crystal	symmetry	case	method	remark	result
cubic In2O3	-	Na substituting for In, C2 site of the In sublattice, no net charge, 1x10^20 defects per cm^3	HSE06 (partly with r2SCAN force constants) + T-matrix and Boltzmann transport	the same calculation in r2SCAN missed its lab check	κ_L reduction at 300 K 17 %; added lattice thermal resistivity Δ(1/κ_L) at 300 K 16 m K/kW
OH-terminated amorphous SiO2 (4.1 OH nm⁻²)	-	surface Si atom (bonded to 3 O, and to F of the adsorbate; 1.2 Å below the adsorbate-free surface's top heavy atom; one of 2 alike) beside reacted NF3 (split into FNO (with O from the slab, with no bond to the surface) and 2 × F (on Si)), θ = 0.69 nm⁻²	r2SCAN ΔSCF on r2SCAN+rVV10 geometries	its lab check passed, but had no case like this; one small patch, and a learned potential made the glass; the surface is metastable, as it has a lower form; other products may be lower	Si 2p3/2 binding energy (referenced to the vacuum level of the adsorbate-free surface, calibrated to one measured line) 109.20 eV; binding energy offset of the silicon 2p3/2 photoemission peak from the substrate's own peak 0.34 eV; Si 2p3/2 CLS in the initial-state approximation, relative to the substrate peak -0.07 eV; final-state term of ΔE_B(Si 2p3/2) relative to the substrate peak 0.41 eV
an isolated pair of neutral He and Al atoms	-	lowest electronic state found, relative to the separate atoms	scalar-relativistic ωB97M-V	not checked against measurements	pair interaction energy at an interatomic distance of 0.05 Å 5441.4 eV; pair interaction energy at an interatomic distance of 0.07 Å 3503.3 eV; pair interaction energy at an interatomic distance of 0.1 Å 2115.0 eV; pair interaction energy at an interatomic distance of 0.125 Å 1497.7 eV; pair interaction energy at an interatomic distance of 0.15 Å 1106.1 eV; pair interaction energy at an interatomic distance of 0.2 Å 659.2 eV
polar orthorhombic (Pca21) Hf0.25Zr0.75O2 with Ge on 3.12% of the cation sites	-	stress-free, one quasi-random Zr24Hf7GeO64 cell, single domain, axis 1 the long one and 3 along the polarization as counted from fluorite	r2SCAN	not checked against measurements	stiffness matrix element C44 84 GPa; stiffness matrix element C55 74 GPa; stiffness matrix element C66 113 GPa
gas-phase reaction Pd(allyl)(hfac) → Pd(allyl) + hfac	-	hfac: hexafluoroacetylacetonato	a collision-limit estimate on ωB97M(2)//PBE0-D3(BJ)	not checked against measurements	log10 of an upper bound on the high-pressure rate constant in s⁻¹ at 200 °C -26.7; log10 of an upper bound on the high-pressure rate constant in s⁻¹ at 300 °C -18.3; log10 of an upper bound on the high-pressure rate constant in s⁻¹ at 400 °C -12.3
bare TiN(100)	-	reaction [C4H9S]* + Mo(cht)(CO)3 → [C4H9S]Mo(cht)(CO)2* + CO (Mo(cht)(CO)3 = tricarbonyl(cycloheptatriene)molybdenum) at a full inhibitor layer of butanethiol (bound by BuSH → C4H9S* + ½ H2; 5.6 per nm²), less one molecule per cell,, 1.78 nm² cell, gas at 10 Pa	transition-state theory on rev-vdW-DF2//r2SCAN+rVV10	not checked against measurements; a higher saddle may lie on the way; a spectator ligand has slipped on or left its metal; from a constrained structure, not a true saddle; the reference layer relaxed to a lower form; the true top may be higher; with estimated vibrations	log10 of net reaction events per site per second at 150 °C, disregarding competing reactions -36.0; log10 of net reaction events per site per second at 250 °C, disregarding competing reactions -29.7; log10 of net reaction events per site per second at 350 °C, disregarding competing reactions -25.5
the third transition state in the aqueous cleavage of the Ta-O bond of TaO(OH)2-OTaO(OH)2 (a cluster model of Ta2O5) by NH2OH (by its O)	-	3 further explicit waters, etchant at 1 mol/L, a path on which the metal first binds the new group; at this point: Ta-O breaks	B3LYP-D4/C-PCM	-	Ta-O bond distance (bond to the leaving group) 3.188 Å; magnitude of the unstable-mode frequency 70 cm^-1
Ge(111) surface with H termination	-	reaction GeH3(g) + H* → GeH4(g) (abstraction by a radical) at a surface Ge atom, surface supercell of 1.25 nm²	HSE06-D3(BJ)//r2SCAN+rVV10	r2SCAN+rVV10 missed its lab check on barriers	activation energy from the adsorbed state 0.22 eV; energy of the transition state above the separated reactants -0.05 eV; reverse barrier height with respect to the products in their adsorbed state 0.77 eV; E_a,overall incl. desorption (largest energy increase from any state to a later one) 0.23 eV
bare wurtzite ZnO(10-10)	-	ligand transfer O* + PCl3 → O-PCl2* + Cl*, which hands Cl to a top Zn atom (originally bonded to 3 O), 1.34 nm² cell	rev-vdW-DF2//r2SCAN+rVV10	not checked against measurements	energy change from the separated reactants to the product -2.60 eV
Ca3Al2Ge2	Immm	r2SCAN structure, axes a < b < c	PBEsol + Boltzmann transport with a constant mean free path	not checked against measurements	[ρ(B) − ρ(0)]/ρ(0) (orbital, B ⊥ J, mean of three axes, Bλ = 100 T nm) 0.88 %; [ρ(B) − ρ(0)]/ρ(0) (orbital, B ⊥ J, mean of three axes, Bλ = 1000 T nm) 32 %; orbital Δρ_∥/ρ_0 averaged over three axes at Bℓ = 100 T·nm 0.57 %; orbital Δρ_∥/ρ_0 averaged over three axes at Bℓ = 1000 T·nm 17 %
Rh self-diffusion along the Σ5 (001) twist grain boundary in fcc Rh	-	-	PBEsol	the same calculation in r2SCAN missed its lab check	E_vf of Rh 1.42 eV
interstitial molecular O2 in amorphous indium gallium oxide (In:Ga = 2:1)	-	adjacent to a void, where the charge 0 state is a triplet O2 molecule with no metal bound to either O	HISS	a learned potential made the glass; not checked against measurements, and a related check on crystals missed; one site in one model	(0/-) defect level below the bottom of the conduction band 0.56 eV
the gas-phase reaction AlClF2 → AlClF + F	-	-	r2SCAN-D4//PBE0-D3(BJ)	not checked against measurements	Δ_rH(298 K) 628.2 kJ/mol
the aqueous cleavage of the B-O bond of B(OH)2-OSi(OH)3 (a cluster model of borosilicate glass) by acid hydrolysis with H3O⁺	-	3 further explicit waters, etchant at 1 mol/L, an alternative to the lowest path found, associative path	PBE0-D3(BJ)/SMD//B3LYP-D4	this method missed its lab check; probably too high, as the hydronium must stay beside the bond	activation free energy at 25 °C (largest rise from the reactants or any earlier minimum) 68.3 kJ/mol
gas-phase dissociation AlMe2(NHtBu)⁻ → AlMe(NHtBu) + CH3⁻	-	-	ωB97M-V//ωB97X-D3(BJ)	not checked against measurements; the ion is at best metastable	ΔE of dissociation at 0 K 3.28 eV
the aqueous oxidation of the Si-H bond of SiH2(GeH3)-H (a cluster model of SiGe) by H2O2	-	3 further explicit waters, etchant at 1 mol/L, multistep oxidation	r2SCAN-D4/SMD//B3LYP-D4	this method missed its lab check	activation free energy at 25 °C (largest rise from the reactants or any earlier minimum) 94.3 kJ/mol; log10 of the reaction rate per bond in 1/s from the Eyring equation at 25 °C with 1 M etchant -3.7
Ti5Si3	P6_3/mcm, no. 193	Na diffusing interstitially	r2SCAN	-	magnetic moment of Na at the transition state 0.0 Bohr magnetons; transition-state relaxation volume 18.1 Å^3; d_min(Na-Ti) at the TS 2.28 Å; d_min(Na-Si) at the TS 2.88 Å
beta-Si3N4	P6_3/m, no. 176	interstitial N, charge -2, spin 1/2, about C1 symmetry, nucleus: Si with 4 N at 1.70 to 1.76 Å, 2.89 Å from the atom with the most spin	PBEsol on HSE06 geometries	this charge is never the stable one; the isotropic part lacks core polarization	isotropic part of the ²⁹Si hyperfine tensor 3.01 MHz; axial component b of the ²⁹Si hyperfine tensor (A∥ = a + 2b) -0.57 MHz
Si	-	substitutional Ga atom, charge state -1	HSE06	-	Ga–Si distance to the 4 nearest Si neighbors 2.38 Å; harmonic gallium–silicon stretch constant for the 4 closest silicon atoms 7.4 eV/Å²
In in place of one Mo atom 4.4 Å below the Mo(110) surface	-	-	r2SCAN+rVV10 on rescaled rev-vdW-DF2 geometries	the same calculation in rev-vdW-DF2 missed its lab check on pure metals	substitution energy E_sub with InH3 gas minus 3/2 H2 as the In reservoir and solid Mo as the Mo reservoir -1.19 eV
free pair of neutral phosphorus and lead atoms	-	lowest-energy spin-unrestricted solution found	scalar-relativistic r2SCAN	-	net number of unpaired spins at a separation of 1.3 Å 1; net number of unpaired spins at a separation of 1.4 Å 1; net number of unpaired spins at a separation of 1.5 Å 1; net number of unpaired spins at a separation of 1.6 Å 1; net number of unpaired spins at a separation of 1.8 Å 1; net number of unpaired spins at a separation of 2 Å 1
Br adsorbed on clean Cu(100), coverage 11.8 nm⁻²	-	cell area 1.01 nm²	RPBE//r2SCAN+rVV10	a rebuilt layer, which a real surface needn't reach; r2SCAN+rVV10 missed its lab check on level shifts	work function 5.77 eV; shift in work function (ΔΦ) caused by the surface modification 1.42 eV
amorphous In-Ga-Zn oxide (In:Ga:Zn = 10:1:1)	-	O atom (neighbours Ga at 1.86 Å (which has 4 O), In at 2.08 Å (3 O), In at 2.10 Å (4 O); 3.23 Å from the defect) at an O vacancy holding one H (charge 0; as H on metal; the missing O was bonded to 3 In; nearest metals In at 2.1 Å, In at 2.1 Å, In at 3.1 Å, In at 3.7 Å and Ga at 3.7 Å)	r2SCAN	not checked against measurements; a learned potential made the glass; it may ionize in a larger cell; this form is never the stable one in HSE06	¹⁷O isotropic hyperfine coupling constant -73.4 MHz; ¹⁷O hyperfine tensor eigenvalue closest to zero -66.7 MHz; principal ¹⁷O hyperfine coupling constant of intermediate magnitude -67.0 MHz; largest-magnitude principal value of the ¹⁷O hyperfine tensor -86.4 MHz
reaction [Mn(C2H3N3)(H2O)5]²⁺ ⇌ [Mn(C2H2N3)(H2O)5]⁺ + H⁺ in aqueous solution	-	ligand, in any protonation state: 1,2,4-triazole	ωB97M-V/SMD//B3LYP-D4 with 12 explicit outer waters	this method missed its lab check; the method's mean absolute error on like measurements is 1.6 log units	pK_a at 25 °C 8.5; Δ_rG° at 25 °C 48.3 kJ/mol